Simulation summary

* amorphous AlOF (a-AlOF), ligand transfer F* + SiBr4 → Br* + SiFBr3, which hands Br to a top Al atom (originally bonded to 4 F and 2 O), 1.39 nm² surface cell: transition-state theory on r²SCAN+rVV10 (remark: this method missed its lab check on barriers; a lower path may exist; one site of one small amorphous model; the barrier may be largely the molecule's release from another site; the starting site has a lower form) log10 of the rate of crossing the barrier in s⁻¹ (from the gas at 1 Torr, per free site, 150 °C) -8.9, log10 of the rate of crossing the barrier in s⁻¹ (from the gas at 1 Torr, per free site, 250 °C) -7.2, log10 of the rate of crossing the barrier in s⁻¹ (from the gas at 1 Torr, per free site, 350 °C) -6.1, log10 of the rate constant of crossing the barrier in s⁻¹ (from the adsorbed state, 150 °C) -3.9, log10 of the rate constant of crossing the barrier in s⁻¹ (from the adsorbed state, 250 °C) -0.9, log10 of the rate constant of crossing the barrier in s⁻¹ (from the adsorbed state, 350 °C) 1.1
* silicon (001)-2x1 passivated with hydrogen except at the sites involved, reaction Ga(CH3)2* + H* → GaCH3* + CH4(g) (elimination from an adsorbed fragment; the group's CH3 leaves with the other site's H, and its Ga atom bonds to that site) at the two atoms of one dimer (Si-Ga(CH3)2 and Si-H), 2.36 nm² supercell: transition-state theory on RPBE//r²SCAN+rVV10 (remark: not checked against measurements) log10 of the rate constant of crossing the barrier in s⁻¹ (400 °C) -1.9, log10 of the rate constant of crossing the barrier in s⁻¹ (600 °C) 1.4, log10 of the rate constant of crossing the barrier in s⁻¹ (800 °C) 3.5, log10 of the rate constant of crossing the barrier in s⁻¹ (1000 °C) 5.0
* theta-Al2O3 in C2/m, Mg on Al's site next to Si on Al's site, charge +1, spin 1/2, on the Al site with 4 O at a mean 1.77 Å and the Al site with 6 O at a mean 1.93 Å, about C1 symmetry, nucleus: O with 3 Al at 1.77 to 1.88 Å, 2.6 Å from the atom with the most spin: DD-PBE0 on HSE06 geometries (remark: HSE06, which gave the structure, may spread the hole too far) isotropic ¹⁷O hyperfine coupling a -14.3 MHz, axial ¹⁷O hyperfine coupling b (A∥ = a + 2b) -9.91 MHz, quadrupole coupling eQVzz/h of ¹⁷O 4.17 MHz, net spin on the atom (in its Voronoi cell) 0.053 electrons
* bare Rh(111), ordered monolayer of the phosphonic acid C2H7O3P (R-PO(OH)2 → RPO3H* + ½ H2, R = ethyl): rev-vdW-DF2 (remark: this kind of calculation missed its lab check) packing density with the lowest energy per molecule (out of 3.22, 4.02 and 4.6) 4.02 molecules/nm²
* rutile cell of 8 TiO2 formula units with 2 Ti replaced with Al and 1 O atom removed, lowest arrangement found, (110) film strained 50% of the way to the lattice of RuO2, space group Cm: r²SCAN+rVV10 (remark: not checked against measurements; the film keeps a shear from its dopants' order) strain imposed on the film's plane through the basal lattice constant (positive if tensile) -0.75 %, strain imposed on the film's plane through lattice constant c (positive if tensile) 2.58 %
* amorphous gallium-zinc oxide (1:2 Ga:Zn), O atom (bonded to 2 Ga and 2 Zn at 1.92 to 2.07 Å), defect-free, melt-quenched sample 7: LAK on r²SCAN geometries (remark: such values missed their lab check; a learned potential made the glass) quadrupole coupling C_Q of ¹⁷O -2.57 MHz
* monoclinic hafnium dioxide in #14, H-O pair (H_i–O_i), net magnetization 1 μB (q = -2), 0 μB (q = -3), metastable geometry for q = -3: r2SCAN (remark: one charge is never the lowest (negative U); the pair isn't bound at some charges) mass-weighted displacement ΔQ between the charge states (-2/-3) 9.91 amu^½ Å, largest displacement of an atom between the charge states (-2/-3) 1.01 Å
* P-4m2 Si3Ge with 1.9×10²⁰ Ga atoms/cm³ occupying 1.56% of the Ge positions, ordered alloy supercell, periodic charge-neutral doping, pristine r2SCAN lattice constants, SOC not included: LAK on r²SCAN geometries (remark: the same calculation in HSE06 missed its lab check) calculated change in the band gap (undoped host with as many holes in jellium) 0.004 eV, optical effective mass (undoped host with as many holes in jellium) 0.329 m_e, unscreened plasma energy (undoped host with as many holes in jellium) 0.889 eV